DFT results

GGA-PBEsol run on Pt2Sn3 in P6_3/mmc, neutral Pt monovacancy, in the tin-rich limit, using a cell of 30 atoms finished: energy of formation = 0.38 eV
PET-MAD-S 1.6 (machine-learned potential) run on δ′-Ti2N, neutral Ti self-interstitial, in the titanium-rich limit, using a cell of 30 atoms finished: energy of formation = 4.46 eV
SevenNet-l3i5 (machine-learned potential) run on LiGaAsI in R3m, neutral I-on-Li antisite, 28-atom cell, from the pure elements finished: energy of formation = 1.95 eV
GGA-PBE run on Ge2Si in Pmn21, neutral Ge vacancy (next to 4 Si), 24-atom cell, Ge-rich (remark: doubtful) finished: energy of formation = 2.46 eV
PET-MAD-S 1.6 (machine-learned potential) run on In7P5As2 in Cm, neutral P-on-As antisite defect, 28-atom supercell, elemental reference states finished: energy of formation = -0.01 eV
WC run on NaPt3B in P6/mmm, neutral interstitial H, 30-atom supercell, elemental reference states (remark: doubtful: it includes the strain energy of another functional's geometry) finished: energy of formation = -0.12 eV
GGA-PBE run on ordered NbS1.5Se0.5 in P3m1, neutral Nb monovacancy (next to 3 S and 3 Se), 24-atom supercell, elemental reference states (remark: doubtful: it includes the strain energy of another functional's geometry) finished: energy of formation = 4.19 eV
LAK run on cubic perovskite PbSnO3 in Pm-3m, neutral Pb monovacancy, 40-atom supercell, elemental reference states finished: energy of formation = 5.23 eV
revTPSS run on SnSi4C3Ge2 in P3m1, neutral Ge vacancy (4-fold site), 30-atom cell, from the pure elements (remark: doubtful: it includes the strain energy of another functional's geometry) finished: energy of formation = -0.02 eV
GGA-PBEsol run on Ga10AlInP10As2 in P1, neutral P self-interstitial, 24-atom supercell, elemental reference states (remark: doubtful) finished: energy of formation = 2.40 eV
SevenNet-0 (machine-learned potential) run on rutile HfO2, neutral Hf monovacancy, in the oxygen-rich limit, using a cell of 24 atoms finished: energy of formation = 5.92 eV
MACE-MPA-0 (machine-learned potential) run on ZrVAl6 in P4/mmm, neutral Al-on-vanadium antisite defect, 32-atom supercell, elemental reference states finished: energy of formation = 0.75 eV
PBE+D3 run on willemite-II Si3N4, neutral Si monovacancy, in the nitrogen-rich limit, using a cell of 28 atoms (remark: doubtful: it includes the strain energy of another functional's geometry) finished: energy of formation = 7.51 eV
WC run on Ga5AlAs4Sb2 in P1, neutral As vacancy (site 2 of 4), 24-atom cell, from the pure elements (remark: doubtful: it includes the strain energy of another functional's geometry) finished: energy of formation = 2.36 eV
r²SCAN run on ordered W0.25Mo0.75Si2 in C2/m, neutral Si monovacancy (site 4 of 4), 36-atom supercell, elemental reference states finished: energy of formation = 2.98 eV
LDA run on MgCdS2 in R-3m, neutral Mg vacancy, 28-atom cell, from the pure elements (remark: doubtful: it includes the strain energy of another functional's geometry) finished: energy of formation = 4.99 eV